First-principles data

diamond cubic silicon [Fd$\bar{3}$m, no. 227], substitutional Al impurity neighboring C at an interstitial site (Al$_{Si}$–C$_{i}$), charge 0, spin 1/2, about C2v symmetry, nucleus: Si with 4 Si at 2.36 to 2.37 Å, 4.95 Å from the atom with the most spin, mean of 4 alike; r²SCAN on HSE06 geometries (remark: the isotropic part lacks core polarization); isotropic hyperfine interaction with the ²⁹Si nucleus: -5.47 MHz; axial spin-dipolar term b of the ²⁹Si A-tensor (A∥ = a$_{iso}$ + 2b): -0.25 MHz